Calculated properties

[r2SCAN on r2SCAN+rVV10 geometries] (010) β-Ga2O3 hydroxylated to 5.8 bridging and 5.8 terminal OH/nm², Br atom (bonded to Ga of the surface; accepting 3 H bonds from O) of reacted HBr (split into Br (on Ga) and H (on O)), surface coverage 0.73 nm⁻² (remark: other products may be lower): atoms-in-molecules (AIM) charge on Br in the ground state = -0.66 e, Q_Bader of Br (final state, incl. core-hole charge) = 0.07 e, Bader electrons gained by the adsorbate upon core-hole creation (overestimates the charge transfer) = 0.27
[r2SCAN] silicon carbide (space group P63mc, no. 186), P substituting for C at an a-type threading edge dislocation (TED), 4H polytype, b = 1/3⟨11-20⟩, line direction [0001], slip plane (1-100), lowest-energy core found, defect spacing 10.1 Å along the line (remark: not checked against measurements): charge transition level ε(+1/0) at the dislocation core, relative to the bulk VBM = 0.89 eV
[rev-vdW-DF2] subsurface interstitial O under the Ir(111) surface, the most weakly bound atom of an adsorbed layer of 15.5 O atoms/nm² (9 per cell), with the others left on the surface, most stable site 2.15 to 4.3 Å deep: maximum host-atom displacement induced by all O atoms in the cell = 0.45 angstrom, host-lattice strain energy per cell due to all O atoms = 2.66 eV
[LAK on r2SCAN geometries] amorphous In-Ga-Zn oxide (In:Ga:Zn = 1:1:2), Zn atom (bonded to 4 O; to 5 O without the defect; 2.40 Å from the defect) at an O vacancy holding one H (charge -1; as H on metal; the missing O was bonded to 1 In, 1 Ga and 1 Zn; nearest metals Ga at 1.7 Å, In at 2.2 Å, Zn at 2.4 Å, Zn at 3.1 Å and Zn at 3.2 Å) (remark: such values missed their lab check; a learned potential made the glass; it may ionize in a larger cell; metals trap two of the electrons, and in HSE06 such forms are almost never as stable as charge +1): ⁶⁷Zn C_Q = 35.5 MHz